Simulation summary

crystal  space group  method  result
hexagonal Sc3Pt2CuIn3  P-62m  r²SCAN  per-atom electron population of the occupied Sc(3d) states 1.8; EF-referenced center of mass of the occupied Sc 3d partial DOS -2.19 eV; per-atom electron population of the occupied Pt(5d) states 9.0; EF-referenced center of mass of the occupied Pt 5d partial DOS -3.51 eV; per-atom electron population of the occupied Cu(3d) states 9.7; EF-referenced center of mass of the occupied Cu 3d partial DOS -3.57 eV
monoclinic BaPdScTe3  P21/m  r²SCAN+rVV10  per-atom electron population of the occupied Ba(5p) states 6.0; EF-referenced center of mass of the occupied Ba 5p partial DOS -13.53 eV; per-atom electron population of the occupied Pd(4d) states 9.4; EF-referenced center of mass of the occupied Pd 4d partial DOS -2.60 eV; per-atom electron population of the occupied Sc(3d) states 1.7; EF-referenced center of mass of the occupied Sc 3d partial DOS -2.31 eV
orthorhombic bismuth oxyfluoride  Pbcm  r²SCAN  per-atom electron population of the occupied Bi(6s) states 1.8; centre of gravity of the occupied Bi 6s states with respect to the top of the valence band -7.79 eV; per-atom electron population of the occupied Bi(6p) states 1.2; centre of gravity of the occupied Bi 6p states with respect to the top of the valence band -3.39 eV; per-atom electron population of the occupied O(2p) states 5.0; centre of gravity of the occupied O 2p states with respect to the top of the valence band -2.41 eV
tetragonal Pt2MnAl  P4/mmm  r²SCAN  per-atom electron population of the occupied Pt(5d) states 9.1; EF-referenced center of mass of the occupied Pt 5d partial DOS -4.38 eV; per-atom electron population of the occupied Mn(3d) states 5.5; EF-referenced center of mass of the occupied Mn 3d partial DOS -3.63 eV; per-atom electron population of the occupied Al(3p) states 2.3; EF-referenced center of mass of the occupied Al 3p partial DOS -5.36 eV
Cs3Ag2PdF9  P-3m1  r²SCAN  per-atom electron population of the occupied Cs(5p) states 5.9; centre of gravity of the occupied Cs 5p states with respect to the top of the valence band -6.66 eV; per-atom electron population of the occupied Ag(4d) states 9.7; centre of gravity of the occupied Ag 4d states with respect to the top of the valence band -1.97 eV; per-atom electron population of the occupied Pd(4d) states 7.9; centre of gravity of the occupied Pd 4d states with respect to the top of the valence band -3.86 eV
triclinic NiCu2Zn9  P-1  r²SCAN  per-atom electron population of the occupied Ni(3d) states 9.1; EF-referenced center of mass of the occupied Ni 3d partial DOS -1.83 eV; per-atom electron population of the occupied Cu(3d) states 9.8; EF-referenced center of mass of the occupied Cu 3d partial DOS -3.57 eV; per-atom electron population of the occupied Zn(3d) states 10; EF-referenced center of mass of the occupied Zn 3d partial DOS -8.00 eV
orthorhombic La2RhS  Cmcm  r²SCAN+rVV10  per-atom electron population of the occupied La(5d) states 2.1; EF-referenced center of mass of the occupied La 5d partial DOS -2.70 eV; per-atom electron population of the occupied La(4f) states 0.2; EF-referenced center of mass of the occupied La 4f partial DOS -2.15 eV; per-atom electron population of the occupied Rh(4d) states 8.4; EF-referenced center of mass of the occupied Rh 4d partial DOS -2.23 eV
orthorhombic Ti6PtC4  Cmcm  r²SCAN  per-atom electron population of the occupied Ti(3d) states 2.8; EF-referenced center of mass of the occupied Ti 3d partial DOS -2.65 eV; per-atom electron population of the occupied Pt(5d) states 8.8; EF-referenced center of mass of the occupied Pt 5d partial DOS -4.26 eV; per-atom electron population of the occupied C(2p) states 3.4; EF-referenced center of mass of the occupied C 2p partial DOS -3.16 eV
tetragonal AgAuAl  I4mm  r²SCAN  per-atom electron population of the occupied Ag(4d) states 9.8; EF-referenced center of mass of the occupied Ag 4d partial DOS -5.49 eV; per-atom electron population of the occupied Au(5d) states 9.6; EF-referenced center of mass of the occupied Au 5d partial DOS -5.42 eV; per-atom electron population of the occupied Al(3p) states 2.5; EF-referenced center of mass of the occupied Al 3p partial DOS -4.37 eV
orthorhombic Zr3Rh4Ge2Si2  Immm  r²SCAN  per-atom electron population of the occupied Zr(4d) states 3.0; EF-referenced center of mass of the occupied Zr 4d partial DOS -2.59 eV; per-atom electron population of the occupied Rh(4d) states 8.3; EF-referenced center of mass of the occupied Rh 4d partial DOS -3.12 eV; per-atom electron population of the occupied Ge(4s) states 1.3; EF-referenced center of mass of the occupied Ge 4s partial DOS -9.37 eV
orthorhombic CsRb2InP2  Ibam  r²SCAN+rVV10  per-atom electron population of the occupied Cs(5p) states 5.9; centre of gravity of the occupied Cs 5p states with respect to the top of the valence band -9.58 eV; per-atom electron population of the occupied Rb(4p) states 6.0; centre of gravity of the occupied Rb 4p states with respect to the top of the valence band -12.05 eV; per-atom electron population of the occupied In(5s) states 1.1; centre of gravity of the occupied In 5s states with respect to the top of the valence band -5.32 eV
tetragonal CaPtSn3  I4mm  r²SCAN  per-atom electron population of the occupied Pt(5d) states 9.1; EF-referenced center of mass of the occupied Pt 5d partial DOS -3.94 eV; per-atom electron population of the occupied Sn(5s) states 1.5; EF-referenced center of mass of the occupied Sn 5s partial DOS -7.51 eV; per-atom electron population of the occupied Sn(5p) states 2.8; EF-referenced center of mass of the occupied Sn 5p partial DOS -3.46 eV
monoclinic Ag3In2(PO4)3  C2/c  r²SCAN  per-atom electron population of the occupied Ag(4d) states 9.9; centre of gravity of the occupied Ag 4d states with respect to the top of the valence band -1.54 eV; per-atom electron population of the occupied In(5s) states 0.5; centre of gravity of the occupied In 5s states with respect to the top of the valence band -7.64 eV; per-atom electron population of the occupied In(5p) states 0.8; centre of gravity of the occupied In 5p states with respect to the top of the valence band -6.14 eV
Ba3Ge2B6O16  P-1  r²SCAN  per-atom electron population of the occupied B(2p) states 1.1; centre of gravity of the occupied B 2p states with respect to the top of the valence band -5.28 eV; per-atom electron population of the occupied O(2p) states 5.0; centre of gravity of the occupied O 2p states with respect to the top of the valence band -2.95 eV
TlAgMnCl5  P-1  r²SCAN+U+rVV10  per-atom electron population of the occupied Tl(6s) states 2.0; centre of gravity of the occupied Tl 6s states with respect to the top of the valence band -3.44 eV; per-atom electron population of the occupied Tl(6p) states 0.7; per-atom electron population of the occupied Ag(4d) states 9.6; centre of gravity of the occupied Ag 4d states with respect to the top of the valence band -3.23 eV; per-atom electron population of the occupied Mn(3d) states 5.2
trigonal RbUV2O8  P-3m1  r²SCAN+U  per-atom electron population of the occupied V(3d) states 2.9; centre of gravity of the occupied V 3d states with respect to the top of the valence band -3.69 eV; per-atom electron population of the occupied O(2p) states 4.7; centre of gravity of the occupied O 2p states with respect to the top of the valence band -2.77 eV